Crystal; Symmetry; System; Functional; Remark; Defect formation energy [eV]
PtNi3Si4; Amm2; neutral O interstitial, 32-atom cell, chemical potentials of the pure elements; DFT-PBEsol; -; -0.58
YAP (yttrium orthoaluminate); -; neutral Al antisite on the Y site, 40-atom cell, chemical potentials of the pure elements; DFT-PBEsol; doubtful: it includes the strain energy of another functional's geometry; 3.59
WMoP2Cl2; P3m1; neutral W vacancy, 24-atom cell, chemical potentials of the pure elements; PET-OMat-S (machine-learned potential); doubtful: it includes the strain energy of another functional's geometry; 1.29
Cu4SbAs; P4mm; neutral Cu vacancy (next to 1 As, 4 Cu and 4 Sb), 24-atom cell, from the pure elements; PET-OMAD-S (machine-learned potential); -; 0.09